First-principles data

Formula; Space group; Case; Functional; Remark; Result
Li4CoF7; F-43m; -; PBE; doubtful: the cell's symmetry or starting geometry may have kept it from a lower structure; "DOS within ~0.4 eV of EF 0.326 states/eV per atom; spin polarization near EF -96.55 %"
Zr2TaNbS4Se4; -; freestanding sheet; LDA; doubtful; DOS within ~0.2 eV of EF 0.495 states/eV per atom
Co7Ge2Si2; P3m1; -; vdW-DF2; -; "DOS within ~0.4 eV of EF 0.984 states/eV per atom; spin polarization near EF -23.09 %; max. atomic spin moment ms 0.882 μ_B"
Y2NF2Br; P-6m2; under 1.5 GPa; HSE06@PBE; -; calculated smallest direct gap 4.078 eV
CoPdPt2Ge2Si2; I4mm; +1.5% biaxial strain in the (001) plane; PBEsol; -; atomic volume 14.4 Å³/atom
Sn2SSe; R-3m; -; LDA; -; atomic volume 24.4 Å³/atom
Ge5Si3; Cm; +4.5% uniaxial deformation along [100], cell otherwise fixed; PBEsol; -; "nearest-neighbor distance averaged over all atoms 2.431 Å; shortest Si–X distance (X in the first shell) 2.401 Å; maximum distance from Si to its first-shell neighbors 2.486 Å"
NaLiCo2O4; P2/m; -; PBE; -; formation energy per atom -1.40 eV/atom
Si5GeN8; Pm; -2.4% equibiaxial strain in (100), other strain components zero; GFN1-xTB (tight binding); -; "orientationally averaged effective hole mass (harmonic average) 1.792 m₀; ΔE vs. the undeformed cell 19.03 meV per atom; half-trace of the in-plane stress tensor (compression negative) -11.58 GPa"
WMoS4; -; sheet, +2% biaxial strain in its plane; GFN1-xTB (tight binding); -; calculated VBM–CBM gap 1.28 eV
Ga4TeSeS2; Pm; -; LDA; -; "orientationally averaged effective hole mass (harmonic average) 0.511 m₀; arithmetic mean of the Voigt and Reuss shear moduli 10.52 GPa; Young's modulus E in the Hill approximation 27.97 GPa; Poisson's ratio (Voigt–Reuss–Hill average) 0.330; polycrystalline longitudinal elastic wave velocity vl 2.987 km s⁻¹"
In2SeS; P-6m2; -; GW (G0W0 from PBE); -; calculated smallest direct gap 1.089 eV
alpha2-Ti3Al; -; -2.25% equibiaxial strain in (0001), other strain components zero; MACE-MPA-0 (machine-learned potential); without LO-TO splitting; maximum zone-center phonon frequency (no LO-TO splitting) 298 1/cm
Pt3NiGeSi3; Pm; under 4 GPa; PBE; -; atomic volume 14.6 Å³/atom
CSi9; I-4m2; -; SevenNet-l3i5 (machine-learned potential); -; bulk modulus B 100 GPa
Ba2SrTi3O9; P3m1; -; rigid-ion Morse (force field); doubtful; "arithmetic mean of the Voigt and Reuss shear moduli 89.49 GPa; Young's modulus E in the Hill approximation 227.2 GPa; Poisson's ratio (Voigt–Reuss–Hill average) 0.270; polycrystalline longitudinal elastic wave velocity vl 7.043 km s⁻¹; polycrystalline transverse sound velocity 3.956 km s⁻¹; θD from the mean sound velocity 563.5 K"